When a Ga vacancy near the GaN(0001)/Al$_2$SiO$_5$ interface (3.5 Å into the GaN from interface 1, the Ga face, (0001), of GaN against Al2SiO5, at a site bonded to 4 N) is calculated with HSE06 (remark: one site in one model; the defect moves or rebonds away from this site; includes a wider rearrangement of the stack; not converged with the cell's size; this method missed its lab check; includes rebonding), the optical (vertical) defect level for charge +2 → +3, referenced to the valence band edge of GaN is 0.49 eV, the structural relaxation energy after vertical charging, q = +2 to q = +3 is 1.10 eV and the mass-weighted distortion ΔQ (+3/+2) is 4.4 amu^½ Å. We ran HSE06 at r²SCAN's lattice on a pair made of a substitutional Ti impurity at the Ga site and a substitutional N impurity at the O site in beta-Ga$_2$O$_3$ (charge 0, at a 3-fold site of O and a 6-fold site of Ga, Cs symmetry, local vibrational mode: the only one, mainly a stretch of Ti-N) (remark: its lab check passed, but had no case like this) and found that its harmonic frequency is 935 cm⁻¹. When V_O + 2 H near the m-HfO$_2$(001)/a-SiO$_2$ interface (2.5 Å into the monoclinic HfO2 from interface 1) is calculated with HSE06 (remark: one site in one model; the passivant doesn't stay bonded at the defect; its depth differs with its charge; this method missed its lab check), the a$_{iso}$ (177Hf, atom with the most spin, q = +3) is 226.3 MHz. When the gas-phase dissociation SbH2(OSiMe3) → SbH(OSiMe3) + H is calculated with r²SCAN-D4//ωB97X-D3(BJ) (remark: not checked against measurements), the bond dissociation energy D_0 is 2.63 eV. When a C atom (in C6H14N; bonded to H, N and 2 C; one of 2 alike) of the adsorbed product of the step Ge-H* + SiH3(NiPr2) → Ge-NiPr2* + SiH4 on Ge(100)-(2×1):H with H–Ge–Ge–H dimers (coverage 0.78 per nm²) is calculated with r²SCAN on r²SCAN+rVV10 geometries (remark: the product may have lower forms), the Bader effective charge of carbon in the ground state is 0.47 e, the final-state partial charge on C from Bader analysis, including the charge of the core hole is -0.69 e, the adsorbate Bader electron gain in the core-hole state (overstates charge transfer) is 0.22 and the spread of initial-state C 1s binding-energy shifts over like sites (maximum minus minimum) is 0.08 eV. When a substitutional Ni impurity at the Zr site in monoclinic ZrO$_2$ (charge +1, spin 1/2, about C1 symmetry, nucleus: O with 1 Ni at 1.87 Å and 3 Zr at 2.19 to 2.32 Å, 3.8 Å from the atom with the most spin) is calculated with PBEsol on HSE06 geometries (remark: a lower, rearranged state exists), the ¹⁷O isotropic hyperfine coupling constant is 3.94 MHz, the ¹⁷O anisotropic hfi parameter (A∥ − a)/2 is 3.14 MHz, the ¹⁷O C$_Q$ is -6.31 MHz and the Voronoi atomic spin population ρ is -0.006 electrons. We ran HSE06 on Mn$_\text{i}$ migration in rhombohedral LaAlO$_3$ (path: the lowest for long-range travel along one line, charge 0) (remark: rough, as the host's stress is far from linear; a rival form or path lies close; not checked against measurements) and found that its migration volume (positive if pressure raises the barrier) is 4.2 Å^3. We ran HSE06 on a H interstitial defect in cubic ZnSe (net spin 0 μB at charge +1 and 1 μB at charge 0) (remark: one charge is never the lowest (negative U)) and found that its total mass-weighted distortion ΔQ (+1/0) is 8.24 amu^½ Å and its largest single-atom relaxation between charge states +1 and 0 is 2.38 Å. We ran HSE06 on a pair made of a substitutional C impurity at the O site and a substitutional C impurity at the O site in ferroelectric orthorhombic HfO$_2$ (charge -1, spin 1/2, on the O site with 4 Hf at a mean 2.18 Å and the O site with 4 Hf at a mean 2.18 Å, about C1 symmetry, nucleus: O with 4 Hf at 2.12 to 2.22 Å, 2.83 Å from the atom with the most spin) (remark: the electron may be partly the host's own) and found that its ¹⁷O isotropic hyperfine coupling constant is -6.41 MHz, its ¹⁷O anisotropic hfi parameter (A∥ − a)/2 is -1.61 MHz, its ¹⁷O C$_Q$ is -1.41 MHz, its electric field gradient asymmetry parameter is 0.66, its Voronoi atomic spin population ρ is 0.011 electrons and its PAW-sphere s spin population of the atom is 0.001 electrons. We ran rev-vdW-DF2 on cyclo[CH(SiI2)CHCHCHCH] adsorbed on Si-terminated HfSi(210) (axes b < c < a) and found that its nearest-neighbour I_ads–Hf_surf distance is 2.98 Å, its nearest-neighbour Si_ads–Hf_surf distance is 2.59 Å, its nearest-neighbour C_ads–Hf_surf distance is 2.64 Å, its d$_{max}$(I-Si) within the adsorbate is 2.79 Å, its Si-C bond length of the adsorbed species is 2.00 Å and its d$_{max}$(C-C) within the adsorbate is 1.48 Å. We ran HSE06 on r²SCAN geometries on an O atom (bonded to 1 Ga and 3 Zn; 3.16 Å from the defect) at an O vacancy holding one H (charge -1; as H on metal; the missing O was bonded to 1 Ga and 3 Zn; nearest metals Ga at 1.6 Å, Zn at 1.7 Å, Zn at 2.1 Å, Zn at 2.2 Å and Zn at 3.0 Å) in amorphous oxide of Ga and Zn in the atomic ratio 1:5 (remark: such values missed their lab check; a learned potential made the glass; it may ionize in a larger cell; metals trap two of the electrons, and in HSE06 such forms are almost never as stable as charge +1) and found that its ¹⁷O quadrupole coupling constant (C_Q) is -2.39 MHz. When oxygen interstitial defect in amorphous In-Ga-Zn oxide of metal composition In:Ga:Zn = 2:1:2 (at a site where it rests at charge 0 as a peroxide ion, with O bonded to Ga at 1.97 Å, In at 2.24 Å, and O bonded to Zn at 1.98 Å, Zn at 2.00 Å, Zn at 2.43 Å) is calculated with r2SCAN (remark: a learned potential made the glass; not checked against measurements, and a related check on crystals missed; a single hole may be bound too weakly; one site in one model; a lower form exists; includes a lasting rearrangement of the glass), the (2-/-) thermodynamic transition level below the conduction band edge is 0.86 eV and the (2-/-) thermodynamic transition level above the valence band edge is 0.25 eV. We ran r²SCAN-D4/SMD//B3LYP-D4 on the aqueous cleavage of the Si-Si bond of SiF3-SiH2PH2 (a cluster model of phosphorus-doped silicon) by HF (3 further explicit waters, etchant at 1 mol/L, associative path) (remark: this method missed its lab check) and found that its Gibbs free energy of association of the separated reactants into the reactant complex at 25 °C is 28.3 kJ mol⁻¹, its Gibbs energy of the first transition state relative to the separated reactants (Si-F forms, Si-O forms and H transfer, 25 °C) is 45.7 kJ/mol, its Gibbs energy of the addition intermediate at 25 °C measured from the isolated reactants is 31.2 kJ mol⁻¹, its free energy of the second transition state (Si–Si bond breaking with hydrogen transfer) with respect to the isolated reactants at 25 °C is 93.1 kJ mol⁻¹ and its G(product complex) − G(separated reactants) at 25 °C is -98.5 kJ mol⁻¹. When the reaction MoH2Cp2* → MoH2(cyclo[CCHCHCHCH])(Cp)* + H* on Mo(110) is calculated with harmonic transition-state theory on r²SCAN+rVV10//rev-vdW-DF2 (remark: the same calculation in rev-vdW-DF2 missed its lab check on barriers; an adsorbate's ring lies on the surface, and has nearly left its metal; it probably has a faster way to split), the log₁₀ of the forward rate constant k$_f$ (s⁻¹) at 200 °C is 4.1, the log₁₀ of the forward rate constant k$_f$ (s⁻¹) at 300 °C is 5.7, the log₁₀ of the forward rate constant k$_f$ (s⁻¹) at 400 °C is 6.8 and the base-10 logarithm of the per-site reverse rate constant in s⁻¹ at 300 °C and unit coverages is -2.3. When the aqueous-phase hydrolysis of the Si-O linkage by water in the Si(OH)$_3$-OSi(OH)$_2$F cluster representing SiO$_2$ (3 further explicit waters, in pure water, associative path) is calculated with PBE0-D3(BJ)/SMD//B3LYP-D4 (remark: this method missed its lab check; in ωB97M-V/SMD it lies below a neighboring minimum, so is no barrier from that side), the relative Gibbs energy of TS2 (hydrogen transfer, 25 °C, separated reactants as zero) is 66.5 kJ mol⁻¹ and the G$_{rel}$ of the 3rd TS (Si–O bond scission with H transfer, T = 25 °C, zero at isolated reactants) is 67.6 kJ mol⁻¹. When the transition state in the aqueous cleavage of the Ge-Si bond of GeH(SiH3)(OH)-SiH3 (a cluster model of SiGe) by HF2⁻ with NH4⁺ (3 further explicit waters, etchant at 1 mol/L, its parts already together, direct path with no adduct; at this point: Ge-F forms, Ge-Si breaks and 2 H transfers) is calculated with ωB97M-V/SMD//B3LYP-D4, the Wiberg bond index of the Ge–Si bond to the leaving group is 0.07, the intrinsic atomic orbital (IAO) charge on the Ge center is 1.02 e, the IAO charge on the leaving Si is -0.11 e and the forming-bond Ge–F Wiberg index is 0.52.